Computed values

According to r²SCAN on HSE06 geometries, N on O's site next to N on O's site in wurtzite ZnO (P63mc) (charge +1, spin 1/2, about C1 symmetry, nucleus: Zn with 2 O at 1.98 to 2.00 Å, 1 N at 2.10 Å and 1 Zn at 2.57 Å, 2.81 Å from the atom with the most spin) (remark: this charge is never the stable one; the isotropic part lacks core polarization) has a ⁶⁷Zn Fermi contact parameter a of 19.3 MHz and an axial hyperfine parameter b(⁶⁷Zn) (where A∥ = a + 2b) of 4.97 MHz.